crystal  space group  case  functional  result
TaMoSe4  Pmma  sheet, 4 layers  rVV10  average DOS within approximately ±0.2 eV of the Fermi level 0.611 states/eV per atom
MnN4H8Cl2  C2/m  -  r2SCAN meta-GGA  maximum atom-resolved spin moment 4.443 Bohr magnetons